* Al4Cr (I4/m, No. 87), (001)-layered antiferromagnetic order: vdW-DF-cx (remark: doubtful: it includes the strain energy of another functional's geometry) energy referenced to the state obtained from a ferromagnetic (FM) initial guess -4.85 meV per Cr atom
* CrPt9Ag2 (P4/mmm), spins alternating (110) planes: DFT (PBEsol) (remark: doubtful) energy referenced to the state obtained from a ferromagnetic (FM) initial guess -3.89 meV per Cr atom